First-principles data

Q: What does GGA-PBEsol give for the point defect Pb_In (site 2 of 3) in In3Al4As5Sb2 (space group Cm) (1/9 substitution)?
A: The substitution energy is 1.26 eV.

Task: estimate the LDA result for the point defect Si_Ga (site 2 of 2) in Ga3Al5P8 (space group Amm2) (1/6 substitution) (remark: doubtful: it includes the strain energy of another functional's geometry).
Answer: substitution energy 1.16 eV

Task: estimate the WC result for the point defect Ga_Zn in SrAu3Zn2 (space group P6/mmm) (1/12 substitution) (remark: doubtful: it includes the strain energy of another functional's geometry).
Answer: substitution energy -0.13 eV

Q: What does HSE give for Hg substituting for Ag (6-fold site) in AgTeO3 (space group P21/m) (1 in 8)?
A: The substitution energy is 1.21 eV.

Q: What does r²SCAN give for the point defect Ti_Zr in HfZrAg (space group I4mm) (1/9 substitution)?
A: The substitution energy is 0.30 eV.

Task: estimate the N12 result for the point defect Pb_Ag in Ag2MnSnS4 (space group I-42m) (1/8 substitution) (remark: doubtful: it includes the strain energy of another functional's geometry).
Answer: substitution energy 0.21 eV

Task: estimate the r²SCAN+SOC result for the point defect Pb_Ta in TaW (space group P4/nmm) (1/16 substitution) (remark: doubtful: it includes the strain energy of another functional's geometry).
Answer: substitution energy 2.28 eV

Q: What does rSCAN give for Se substituting for V in tetragonal LaVO4 (space group I41/amd) (1 in 8) (remark: doubtful: it includes the strain energy of another functional's geometry)?
A: The substitution energy is 8.59 eV.

Task: estimate the PET-OMat-S (machine-learned potential) result for Hg substituting for In in LaPd6In (space group P4/mmm) (1 in 4).
Answer: substitution energy 1.28 eV

Task: estimate the TM result for the point defect W_Ti in ZrTi4 (space group C2/m) (1/24 substitution) (remark: doubtful: it includes the strain energy of another functional's geometry).
Answer: substitution energy 0.58 eV

Q: What does PET-OMat-S (machine-learned potential) give for the point defect W_Mo in MoPd6Zn (space group P4/mmm) (1/4 substitution)?
A: The substitution energy is -0.09 eV.

Task: estimate the r²SCAN+D3(BJ)-ATM result for a vanadium-on-Si substitution (site 5 of 5) in 15R-SiC (1/35 substitution) (remark: doubtful: the cell isn't fully relaxed).
Answer: substitution energy 2.34 eV